Calculated properties

Formula; Symmetry; Case; Functional; Remark; Result
A15 Cr3Ge; -; zinc substituting for chromium, sublattice concentration 1/24; OFR2; doubtful: it includes the strain energy of another functional's geometry; substitutional energy 1.61 eV
trigonal TaNbCN; P3m1, no. 156; boron substituting for carbon, sublattice concentration 1/9; PBEsol; -; density of states within about 0.4 eV of the Fermi energy 0.539 states/eV per atom
tetragonal CaAl2Te4; P4/nbm, no. 125; (100) face, slab thickness = 12.0 Å; r2SCAN; -; surface energy per unit area 0.17 J/m²
cubic UAl3; Pm-3m, no. 221; neutral interstitial hydrogen atom, cell size N_atoms = 32; LDA; -; "density of states within about 0.4 eV of the Fermi energy 1.421 states/eV per atom; total spin moment per cell 0.000 μB; maximum spin magnetic moment on a single atom 1.745 μB"
rhombohedral Ti4Pt3NiGe4; R3m, no. 160; cobalt substituting for nickel, sublattice concentration 1/4; HSE06; doubtful: the k-mesh, or the interpolation on it, may be too coarse; computed largest energy gap near the Fermi level 1.178 eV
triclinic Fe9O10; P-1, no. 2; neutral oxygen vacancy (site 3 of 5), supercell size: 38 atoms, chemical potential limit: Fe-rich; LDA; "not the ground state; doubtful: it includes the strain energy of another functional's geometry"; formation enthalpy 1.17 eV
hexagonal In2Se; P63/mmc, no. 194; neutral selenium vacancy, supercell size: 24 atoms, chemical potential limit: In-rich; PBEsol; -; formation enthalpy 0.95 eV
hexagonal WRh3; P63/mmc, no. 194; hafnium substituting for tungsten, sublattice concentration 1/6; PBEsol; -; substitutional energy -1.87 eV
orthorhombic TlFeBr3; Pnma, no. 62; (001) face, slab thickness = 22.6 Å; optPBE-vdW; -; magnetic moment 0.80 μB per atom
tetragonal Fe2NiAs; I4/mmm, no. 139; (100) face, slab thickness = 3.5 Å; r2SCAN+SOC; -; WF 4.29 eV
tetragonal SrMgRh2Ge2; P4mm, no. 99; neutral rhodium-on-magnesium antisite defect, cell size N_atoms = 24; PBEsol; -; density of states within about 0.4 eV of the Fermi energy 0.378 states/eV per atom
monoclinic ordered MoS0.5SeTe0.5; Cm, no. 8; -; LDA; doubtful; conduction-band effective mass 0.59 m_e